First-principles data

- MoCo₂B₄ (001) (space group Immm), 6.2 Å thick film: PBEsol density of states within about 0.2 eV of the Fermi energy 0.625 states/eV per atom
- GaAlP₂ (112̄0) (space group P3m1), 11.5 Å thick film: CHGNet 0.3.0 (machine-learned potential) γ_surf 0.44 J m⁻²
- InGaN₂ (space group R3m), substitutional Cd impurity at the In site (Cd_In), 1/7 substitution: PBEsol+U calculated energy gap between occupied and unoccupied states 0.000 eV
- SnSi2 (space group Imma): PET-MAD-S 1.6 (machine-learned potential) enthalpy of formation 0.14 eV/atom
- potassium, (001) surface slab, approx. thickness 8 Å, Cs instead of the outermost K: PBEsol (remark: doubtful) density of states within about 0.2 eV of the Fermi energy 1.156 states/eV per atom
- Hf₂PtNiGe₂ (space group R3m): PBE (remark: doubtful: it includes the strain energy of another functional's geometry) enthalpy of formation -0.83 eV/atom
- MgSb2 (space group P21/m): PBEsol lattice constant a 4.579 Å, unit-cell edge length b 4.033 Å, unit-cell edge length c 8.443 Å, D_calc 5.713 g/cc, ⟨dNN⟩ 2.929 Å, lattice angle β of the conventional cell 93.05 degrees
- AuCuI₂ (112̄0) (space group P3m1), 6.7 Å thick film: PBE VBM depth below vacuum 5.22 eV
- FeCoNi2B2 (space group Fmm2), (110) surface, 3.6 Å film: PBEsol calculated energy band gap 0.00 eV
- TiIrO4 (space group Cmmm): r2SCAN lattice constant a 6.424 Å, unit-cell edge length b 6.460 Å, unit-cell edge length c 3.065 Å
- hcp Fe (space group P63/mmc), (11-20) surface, 3.6 Å film: PBE (remark: doubtful) work function φ 3.74 eV; vs lab value: Fe (α, Im-3m): work function 4.5 eV (polycrystal, Richardson value with fitted prefactor, thermionic emission)
- indium monotelluride-I (101), 5.5 Å thick film: LDA conduction band minimum below the vacuum level 4.44 eV
- HfTi2N3 (space group I4/mmm), neutral N vacancy (next to 4 Hf and 2 Ti), 30-atom cell: r2SCAN mean radial displacement of the defect's first coordination shell (positive outward) 0.024 Å, largest displacement magnitude among host-lattice atoms 0.034 Å
- RuNiAl₃ (space group I4mm): PBEsol bulk modulus 170 GPa
- Ti₂NBr (space group P6̄m2), substitutional C impurity at the N site (C_N), at a (0001) biaxial strain of -1% (ordered structure's axes), site fraction 1/9: PBE density of states within about 0.4 eV of the Fermi energy 0.574 states/eV per atom
- CuAl2O2S2 (space group Imma), Cl substituting for S, 1 in 8: PBEsol ΔE_sub -0.66 eV
- IrCu₂Al₃ (space group C2/m), substitutional Zn impurity at the Al site (Zn_Al) (14-fold site), 1/12 substitution: PBEsol density of states within about 0.4 eV of the Fermi energy 0.240 states/eV per atom
- titanium monoxide, (101̄1) surface slab, approx. thickness 7 Å, Se instead of the outermost O: r2SCAN calculated energy band gap 0.00 eV
- Ga₄Al₂N₃P₃ (space group Cm): revTPSS (remark: doubtful) density of states within about 0.4 eV of the Fermi energy 0.024 states/eV per atom
- VMnSi₄ (100) (space group C2/m), 11.3 Å thick film: PBEsol (remark: doubtful) γ_surf 2.35 J m⁻²
- Ga4Se3S (space group Cm): rVV10 enthalpy of formation -0.60 eV/atom
- V₂Co₂SnSi (space group P4̄m2): PBE D_calc 6.873 g/cc, ⟨dNN⟩ 2.412 Å, mean separation ⟨d⟩ between silicon and its 4 closest neighbors 2.370 Å, mean separation ⟨d⟩ between tin and its 4 closest neighbors 2.497 Å
- Pt₂GeSi, (100) surface slab, roughly 7 angstroms thick, using the ordered phase's crystallographic axes: RPBE density of states within about 0.2 eV of the Fermi energy 0.412 states/eV per atom
- In₃AlPAs₃ (space group P3m1), neutral Al antisite on the P site (Al_P), 32-atom cell, μi = μi(pure element): PET-OMat-S (machine-learned potential) E_f 2.58 eV
- FePt₂Ni₂ (space group R3̄m): EAM (force field) bulk modulus 171 GPa
- SnGeSTe (112̄0) (space group R3m), 8.3 Å thick film: PBEsol VBM depth below vacuum 4.70 eV
- NiZnSn2 (space group P-3m1), (10-10) surface, 3.6 Å film: LDA work function φ 4.48 eV
- 2H-ScCuO2 (space group P63/mmc), (11-20) surface, 8.0 Å film: optB86b-vdW VBM depth below vacuum 4.41 eV
- romarchite (tin monoxide), two-dimensional crystal, 4-layer: LDA cleavage energy Ecl 0.50 J m⁻²
- InGaO₃ (0001) (space group R3̄), 19.1 Å thick film: HSE06@PBE calculated energy band gap 2.99 eV; vs lab value: bulk InGaO3 (β-Ga2O3 type, C2/m): band gap 3.3 eV (approximate)
- tungsten sulfoselenide (space group P6̄m2), substitutional As impurity at the S site (As_S) (site 1 of 2), 1/12 substitution: r2SCAN (remark: doubtful) net spin magnetization integrated over the cell 0.010 μ_B, maximum spin magnetic moment on a single atom 0.002 μ_B
- AlB₂P₃ (space group I4̄m2): r2SCAN hole eff. mass (directional harmonic avg.) 0.312 m0